* a-SiCN:H with 21 at.% H (modeled as Si46N32C26H28), reaction Si-C + HF → Si-F + H-C of one molecule with one Si-C bond, at one 1.91 Å bond picked as typical, with the attacked Si bonded to 2 N and 2 C, and the leaving C to 4 Si at angles of 98°, 118° and 137° to the bond, at the transition state: r²SCAN+rVV10 (remark: the glass is a bond-switching model) magnitude of the imaginary frequency with all other glass atoms fixed 251 1/cm, distance between the attacked Si and the leaving C 2.06 Å, distance from the molecule-derived F to the attacked Si site 2.04 Å, separation between the incoming molecule's F and the transferred H 1.26 Å, distance between the leaving C and the transferred H 1.23 Å